DFT results

Task: estimate the r²SCAN+rVV10 result for an isolated slab with 5 metal-atom layers built from bulk P21/c ZrO2 in the (111) orientation (1 × (O → 2 Cl) per face per cell, cell area 49 Å²) (remark: not checked against measurements).
Answer: deviation of the cation interplanar spacing d_1,2 from its bulk value (planes indexed from the higher-vacuum-level surface) 0.1 %, deviation of the cation interplanar spacing d_2,3 from its bulk value (planes indexed from the higher-vacuum-level surface) 0.4 %, deviation of the cation interplanar spacing d_3,4 from its bulk value (planes indexed from the higher-vacuum-level surface) 0.0 % and deviation of the cation interplanar spacing d_4,5 from its bulk value (planes indexed from the higher-vacuum-level surface) 0.0 %

Task: estimate the r²SCAN+rVV10 result for a free-standing (101) film of 8 cation layers cut from tetragonal (P42/nmc) HfO2 (indexed on a 3.6 × 3.6 × 5.2 Å cell, with 4 × (O replaced by 2 F) on each face per 45 Å² cell) (remark: not checked against measurements; it may have no barrier to the lower form; only metastable).
Answer: deviation of the cation interplanar spacing d_1,2 from its bulk value (planes indexed from the higher-vacuum-level surface) 5.1 %, deviation of the cation interplanar spacing d_2,3 from its bulk value (planes indexed from the higher-vacuum-level surface) 1.1 %, deviation of the cation interplanar spacing d_3,4 from its bulk value (planes indexed from the higher-vacuum-level surface) 0.2 %, deviation of the cation interplanar spacing d_4,5 from its bulk value (planes indexed from the higher-vacuum-level surface) 0.3 %, deviation of the cation interplanar spacing d_5,6 from its bulk value (planes indexed from the higher-vacuum-level surface) 0.3 % and deviation of the cation interplanar spacing d_6,7 from its bulk value (planes indexed from the higher-vacuum-level surface) 1.7 %